## zincblende zinc selenide (F-43m, No. 216), cobalt substitutional on zinc, lowest-energy configuration for each charge state
DFT (r2SCAN) results
remark: not checked against measurements
isotropic principal value of the elastic dipole (positive if it expands the crystal) (charge 0): -0.9 eV

## cubic gallium phosphide, interstitial palladium, in the energetically most favorable arrangement on its migration route
DFT (r2SCAN) results
remark: not checked against measurements
isotropic principal value of the elastic dipole (positive if it expands the crystal) (charge 0): 5.5 eV

## zincblende cadmium telluride, phosphorus substitutional on tellurium, lowest-energy configuration for each charge state
hybrid DFT (HSE06) results
remark: not checked against measurements
isotropic principal value of the elastic dipole (positive if it expands the crystal) (charge -1, Fermi level at the valence band top): -5.7 eV

## zinc-blende ZnS (F-43m), Pb on Zn's site, in its lowest form at each charge
DD-r2SCAN results
remark: not checked against measurements
isotropic principal value of the elastic dipole (positive if it expands the crystal) (charge +2, Fermi level at the valence band top): 11.1 eV

## MgO (Fm-3m), interstitial Mn, in the lowest form on its migration path
hybrid DFT (HSE06) results
remark: a rival form or path lies close; the supercell may bias an open shell's anisotropy; not checked against measurements
isotropic principal value of the elastic dipole (positive if it expands the crystal) (charge +2, Fermi level at the valence band top): 28.8 eV

## ZB gallium arsenide, zirconium substitutional on gallium, lowest-energy configuration for each charge state
DD-r2SCAN results
isotropic principal value of the elastic dipole (positive if it expands the crystal) (charge +1, Fermi level at the valence band top): 6.9 eV

## 3C-silicon carbide (F-43m, No. 216), silver substitutional on silicon, lowest-energy configuration for each charge state
DFT (r2SCAN) results
remark: not checked against measurements
isotropic principal value of the elastic dipole (positive if it expands the crystal) (charge 0): 12.2 eV

## diamond cubic Si (Fd-3m), S on Si's site next to Zn on Si's site, in its lowest form at each charge
DD-r2SCAN results
isotropic principal value of the elastic dipole (positive if it expands the crystal) (charge 0): 0.2 eV

## bcc iron (Im-3m, No. 229), magnesium substitutional
DFT (PBEsol) results
remark: the same calculation in RPBE missed its lab check
isotropic principal value of the elastic dipole (positive if it expands the crystal): 4.7 eV

## zincblende indium phosphide, selenium substitutional on phosphorus, lowest-energy configuration for each charge state
DFT (r2SCAN) results
isotropic principal value of the elastic dipole (positive if it expands the crystal) (charge +1, Fermi level at the valence band top): 3.8 eV